Simulation summary

| formula | space group | functional | net magnetic moment μ [μB per atom] |
|---|---|---|---|
| Cu₂CdGeTe₂S₂ | No. 5 | r²SCAN+rVV10 | 0.00 |